DFT results

According to HSE06, CoNi2Cu (R-3m) has a computed band-gap energy of 0.00 eV.

At the PBEsol level, SrCuSn (P4/nmm) shows a compression modulus of 47 GPa.

According to SCAN+rVV10, Cs2InSb (Amm2) has an enthalpy of formation of -0.44 eV/atom.

At the PBEsol level, Cu$_{2}$CdSnSe$_{3}$Te (Cm) ((010) biaxial strain, ε$_{∥}$ = -1.5%, ε$_{⊥}$ = 0) shows a ΔE vs. the undeformed cell of 4.990 meV atom⁻¹ and an average of the two in-plane principal stresses (tension taken as positive) of -2.166 GPa.

At the r²SCAN level, In$_{7}$P$_{2}$As$_{3}$Sb$_{2}$ (R3m) ([1$\bar{1}$00] axis strained uniaxially by -0.75%) shows a wavenumber of the lowest-lying optical phonon at the Brillouin zone centre (negative if imaginary) of 23.33 1/cm.

According to rigid-ion Morse (force field), Sr$_{2}$CaO$_{3}$ (P$\bar{3}$m1) (+0.5% (0001) biaxial strain) has a ΔE vs. the undeformed cell of 0.340 meV atom⁻¹ and an average of the two in-plane principal stresses (tension taken as positive) of 0.668 GPa.

According to GW (G0W0 from r²SCAN), Ga$_{2}$Se$_{2}$S (Cm) has a computed band-gap energy of 2.05 eV.

According to HSE06, Si3GeC6 (Cm) (-0.75% biaxial strain in the (100) plane) has a computed smallest valence-to-conduction band gap at the same k-point of 2.019 eV, a ΔE vs. the undeformed cell of 1.856 meV atom⁻¹ and an average of the two in-plane principal stresses (tension taken as positive) of -4.027 GPa.

At the BEEF-vdW level, AcSCl (F$\bar{4}$3m) (+1% (111) biaxial strain) shows a ΔE vs. the undeformed cell of 1.085 meV atom⁻¹ and an average of the two in-plane principal stresses (tension taken as positive) of 0.630 GPa.

At the HSE06 level, InBr$_{2}$I (C2/m) shows a computed smallest valence-to-conduction band gap at the same k-point of 2.111 eV.

At the HSE06 level, CaPtAl (P4/nmm) shows an electronic DOS in a window of about ±0.2 eV centered on the Fermi energy of 0.509 states/eV per atom.

At the PBEsol level, SrPd$_{2}$In (P6$_{3}$/mmc) ([11$\bar{2}$0] axis strained uniaxially by +1%) shows a wavenumber of the lowest-lying optical phonon at the Brillouin zone centre (negative if imaginary) of 37.90 1/cm.

According to MS2, ordered PdGe$_{0.5}$Si$_{0.5}$ (Fm$\bar{3}$m) has a computed band-gap energy of 0.00 eV.

At the HSE06 level, Al4GaInP6 (P3m1, trigonal) (-1% biaxial strain in the (0001) plane) shows a computed smallest valence-to-conduction band gap at the same k-point of 2.450 eV.

At the HSE06 level, SrAgIn2 (R3m) shows a V/N of 29.1 Å³/atom.

At the PET-MAD-S 1.6 (machine-learned potential) level, SrGe$_{2}$Br$_{3}$Cl$_{3}$ (Cm) (remark: doubtful: it includes the strain energy of another functional's geometry) shows a ΔH$_{mix}$ relative to SrGe$_{2}$Br$_{6}$ (C2/m) and SrGe$_{2}$Cl$_{6}$ (C2/m) of 3.318 meV atom⁻¹.

According to BEEF-vdW, Ti3AlC (Pm-3m) has an electronic DOS in a window of about ±0.4 eV centered on the Fermi energy of 0.709 states/eV per atom.

According to r²SCAN+SOC, AuIn (P4/nmm) has an electronic DOS in a window of about ±0.4 eV centered on the Fermi energy of 0.283 states/eV per atom.

At the PBEsol level, NbAl (Fd$\bar{3}$m) (keeping the WAl lattice) shows a wavenumber of the lowest-lying optical phonon at the Brillouin zone centre (negative if imaginary) of 222.5 1/cm.

According to PET-OMat-S (machine-learned potential), BaGa2Sb (P4mm) has an elastic stiffness coefficient c$_{44}$ of 17.82 GPa, a Poisson's ratio from the Hill-averaged bulk and shear moduli of 0.278, a longitudinal wave speed c$_{L}$ in a polycrystal of 3.132 km s⁻¹, a polycrystalline transverse sound velocity of 1.737 km s⁻¹ and a Debye characteristic temperature from elastic data of 183.4 K.

According to PBEsol, BaMgAsH (P3m1) has a V/N of 21.4 Å³/atom.

According to HSE06, MgGd$_{3}$O (Pm$\bar{3}$m) (remark: not the ground state) has a computed band-gap energy of 0.00 eV.

According to HSEsol, TaNi$_{5}$ (F$\bar{4}$3m) ([111] axis strained uniaxially by +2.4%) has an electronic DOS in a window of about ±0.2 eV centered on the Fermi energy of 0.436 states/eV per atom, a ΔE vs. the undeformed cell of 4.858 meV atom⁻¹ and a uniaxial stress (tension positive) of 6.627 GPa.

According to HISS+SOC, ZrAl$_{2}$ (P6/mmm) has an electronic DOS in a window of about ±0.4 eV centered on the Fermi energy of 0.330 states/eV per atom and a highest Γ-point phonon frequency of the simulation cell of 423.0 1/cm.

According to PBEsol, B$_{3}$As$_{2}$Sb (Imm2) has a V/N of 14.9 Å³/atom.

At the r²SCAN level, LaYCu$_{2}$S$_{4}$ (P$\bar{3}$m1) shows a V/N of 27.5 Å³/atom.

According to LDA, AgNCO (Cmcm) (remark: doubtful: it relaxed to a cell whose proportions differ from the given one's by over 8%) has a V/N of 14.2 Å³/atom.

According to HSE12s, PbSi$_{3}$CGe$_{3}$ (Amm2) (+1.5% (010) biaxial strain) has a computed band-gap energy of 0.00 eV.

At the HSE06 level, Co$_{2}$AlSi$_{2}$ (P$\bar{3}$m1) ((0001) biaxial strain, ε$_{∥}$ = +3%, ε$_{⊥}$ = 0) shows a wavenumber of the lowest-lying optical phonon at the Brillouin zone centre (negative if imaginary) of 192.7 1/cm.

According to TASK, InO (I4/mmm) (-1% biaxial strain in the (001) plane) has a computed smallest valence-to-conduction band gap at the same k-point of 1.964 eV.

According to PET-OMAD-S (machine-learned potential), Nb4VCrC2N4 (Cm) (-1.5% biaxial strain in the (100) plane) has a V/N of 9.9 Å³/atom.

At the PBEsol level, K3Sc3Te5Se (Cm) shows a hole conductivity effective mass (directional harmonic mean) of 0.285 m0, a G$_{Hill}$ of 20.63 GPa, an E$_{VRH}$ of 51.45 GPa, a highest Γ-point phonon frequency of the simulation cell of 244.1 1/cm, a ΔH$_{mix}$ relative to KScSe$_{2}$ (R$\bar{3}$m) and KScTe$_{2}$ (R$\bar{3}$m) of 7.758 meV atom⁻¹ and a Poisson's ratio from the Hill-averaged bulk and shear moduli of 0.247.